[DFT (LDA)] Cu₂BeBr₄ (100) (No. 121), t_film = 11.2 Å: EA = 3.89 eV